Simulation summary

Ir(C2H4)2(acac) adsorbed on Ir(211) precovered with 6.6 CH3 per nm², 1.82 nm² cell, acac: acetylacetonate by rev-vdW-DF2 (remark: this method missed its lab check on clean surfaces) → adsorption energy, with more negative values meaning stronger binding -0.75 eV